DFT results

Compound & Case & Theory & Remark & Result \\
\hline
tetragonal P42/nmc HfO2 with Mg substituting 3.12% of the cation sites and charge-compensating vacancies on 1.56% of the O sites & -1% biaxial strain relative to the polar phase's (111) plane, lowest-energy orientation for this phase, one Hf31MgO63 SQS cell & r²SCAN+rVV10 & the tetragonal cell is distorted, and is tetragonal only on average & average transverse effective charge Z*T of Mg 2.26 e; average transverse effective charge Z*T of Hf 5.20 e; average transverse effective charge Z*T of O -2.60 e \\
vacancy-compensated Mg-doped ZrO2 (monoclinic, P21/c) with 3.12% Mg on cation sites and 1.56% vacancies on O sites & -2% biaxial strain relative to the polar phase's (001) plane, lowest-energy orientation for this phase, one Zr31MgO63 SQS cell & r²SCAN+rVV10 & - & average transverse effective charge Z*T of Mg 2.27 e; average transverse effective charge Z*T of Zr 5.27 e; average transverse effective charge Z*T of O -2.63 e \\
polar Pca2₁ phase of Hf0.5Zr0.5O2 with 3.12 cat.% Mg and compensating vacancies on 1.56% of O sites & (111)-oriented film at 0% biaxial strain, single Zr16Hf15MgO63 special quasirandom structure & r²SCAN+rVV10 & - & average transverse effective charge Z*T of Mg 2.26 e; average transverse effective charge Z*T of Hf 5.21 e; average transverse effective charge Z*T of Zr 5.30 e; average transverse effective charge Z*T of O -2.62 e \\
vacancy-compensated Mg-doped ZrO2 (monoclinic, P21/c) with 3.12% Mg on cation sites and 1.56% vacancies on O sites & zero external stress, random alloy modelled by one Zr31MgO63 SQS & r²SCAN+rVV10 & - & average transverse effective charge Z*T of Mg 2.27 e; average transverse effective charge Z*T of Zr 5.26 e; average transverse effective charge Z*T of O -2.62 e \\
tetragonal P42/nmc Hf0.5Zr0.5O2 with Mg substituting 6.25% of the cation sites and charge-compensating vacancies on 3.12% of the O sites & -2% biaxial strain relative to the polar phase's (001) plane, lowest-energy orientation for this phase, one Hf15Zr15Mg2O62 SQS cell & r²SCAN+rVV10 & the tetragonal cell is distorted, and is tetragonal only on average & average transverse effective charge Z*T of Mg 2.25 e; average transverse effective charge Z*T of Hf 5.20 e; average transverse effective charge Z*T of Zr 5.32 e; average transverse effective charge Z*T of O -2.62 e \\
polar Pca2₁ phase of ZrO2 with 9.38 cat.% Mg and compensating vacancies on 4.69% of O sites & zero external stress, random alloy modelled by one Zr29Mg3O61 SQS & r²SCAN+rVV10 & a more distorted form of the stress-free polar phase is lower & average transverse effective charge Z*T of Mg 2.27 e; average transverse effective charge Z*T of Zr 5.28 e; average transverse effective charge Z*T of O -2.62 e \\
vacancy-compensated Mg-doped HfO2 (monoclinic, P21/c) with 3.12% Mg on cation sites and 1.56% vacancies on O sites & zero external stress, random alloy modelled by one Hf31MgO63 SQS & r²SCAN+rVV10 & - & average transverse effective charge Z*T of Mg 2.26 e; average transverse effective charge Z*T of Hf 5.10 e; average transverse effective charge Z*T of O -2.55 e \\
vacancy-compensated Mg-doped ZrO2 (monoclinic, P21/c) with 6.25% Mg on cation sites and 3.12% vacancies on O sites & +2% biaxial strain relative to the polar phase's (001) plane, lowest-energy orientation for this phase, one Zr30Mg2O62 SQS cell & r²SCAN+rVV10 & - & average transverse effective charge Z*T of Mg 2.25 e; average transverse effective charge Z*T of Zr 5.22 e; average transverse effective charge Z*T of O -2.60 e \\
tetragonal P42/nmc HfO2 with Mg substituting 6.25% of the cation sites and charge-compensating vacancies on 3.12% of the O sites & +2% biaxial strain relative to the polar phase's (111) plane, lowest-energy orientation for this phase, one Hf30Mg2O62 SQS cell & r²SCAN+rVV10 & the tetragonal cell is distorted, and is tetragonal only on average & average transverse effective charge Z*T of Mg 2.23 e; average transverse effective charge Z*T of Hf 5.13 e; average transverse effective charge Z*T of O -2.55 e \\
monoclinic (P21/c) HfO2 with Mg on 9.38% of the cation sites and compensating vacancies on 4.69% of the O sites & stress-free, one quasi-random Hf29Mg3O61 cell & r²SCAN+rVV10 & - & average transverse effective charge Z*T of Mg 2.23 e; average transverse effective charge Z*T of Hf 5.01 e; average transverse effective charge Z*T of O -2.49 e \\
Mg-doped t-Hf0.5Zr0.5O2 (P42/nmc) with 3.12% cation substitution, 1.56% charge-compensating and 3.12% uncompensated O vacancies per O site & zero external stress, random alloy modelled by one Zr16Hf15MgO61 SQS & r²SCAN+rVV10 & the tetragonal cell is distorted, and is tetragonal only on average; the cell is held, and may deform if free & average transverse effective charge Z*T of Mg 2.32 e; average transverse effective charge Z*T of Hf 5.25 e; average transverse effective charge Z*T of Zr 5.11 e; average transverse effective charge Z*T of O -2.67 e \\